Calculated properties

r²SCAN+rVV10//rev-vdW-DF2 predicts that HCOOH adsorbed on Rh(211) precovered with 1.7 hfac per nm² (1.78 nm² cell, hfac: hexafluoroacetylacetonate) (remark: the same calculation in rev-vdW-DF2 missed its lab check on clean surfaces; the search may have missed a lower arrangement of the layer; the slab's lower magnetic state isn't used; the clean surface's cell may differ in width) has a change in adsorption energy from the clean surface (positive if weaker) of -0.18 eV.
RPBE//rev-vdW-DF2 predicts that Ir(MeCp)(chd) adsorbed on Ir(111) precovered with 3.7 NH per nm² (1.61 nm² cell, chd: 1,3-cyclohexadiene) (remark: the same calculation in rev-vdW-DF2 missed its lab check on clean surfaces; the search may have missed a lower arrangement of the layer; it binds differently on the clean surface) has a change in adsorption energy from the clean surface (positive if weaker) of -0.17 eV.
optB88-vdW//rev-vdW-DF2 predicts that atomic H adsorbed on Mo(110) precovered with 24.0 B per nm² (1.75 nm² cell) (remark: the same calculation in rev-vdW-DF2 missed its lab check on clean surfaces; the search may have missed a lower arrangement of the layer; the clean surface's cell may differ in width) has a change in adsorption energy from the clean surface (positive if weaker) of -0.12 eV.
RPBE//rev-vdW-DF2 predicts that CO2 on O-precovered Ru(0001) (11.8 O/nm²) (A = 1.02 nm²) (remark: the same calculation in rev-vdW-DF2 missed its lab check on clean surfaces; it binds differently on the clean surface) has a change in adsorption energy from the clean surface (positive if weaker) of -0.27 eV.
r²SCAN+rVV10//rev-vdW-DF2 predicts that SiHI2 adsorbed on the Si-terminated CoSi2(111) surface precovered with 16.1 Si atoms/nm² (A = 1.12 nm²) (remark: the same calculation in rev-vdW-DF2 missed its lab check on clean surfaces; an adsorbed state may be short-lived) has a change in adsorption energy from the clean surface (positive if weaker) of 0.38 eV.
optB88-vdW//rev-vdW-DF2 gives Al(CH3)3 adsorbed on Al-terminated θ-CuAl2(001) precovered with 5.5 Cl per nm² (1.46 nm² cell) (remark: the same calculation in rev-vdW-DF2 missed its lab check on clean surfaces; the surface itself rearranges; the layer rearranges into a higher form than its reference, and a lower one may exist; it binds differently on the clean surface) a change in adsorption energy from the clean surface (positive if weaker) of 0.07 eV.
optB88-vdW//rev-vdW-DF2 gives SiH2Cl(ads) on Si-terminated t-MoSi2(112) (O precoverage = 12.1 nm⁻²) (A = 1.24 nm²) (remark: the same calculation in rev-vdW-DF2 missed its lab check on clean surfaces; the surface itself rearranges; an adsorbed state may be short-lived; the layer has a lower arrangement that the search missed; may include a further rebuilding of the surface) a change in adsorption energy from the clean surface (positive if weaker) of 0.46 eV.
r²SCAN+rVV10//rev-vdW-DF2 gives Ni(Me-amd)2 adsorbed on Al/Ni-terminated NiAl(110) precovered with 4.9 CN per nm² (1.64 nm² cell, Me-amd: N,N'-dimethylacetamidinate) (remark: the same calculation in rev-vdW-DF2 missed its lab check on clean surfaces; it binds differently on the clean surface) a change in adsorption energy from the clean surface (positive if weaker) of 0.11 eV.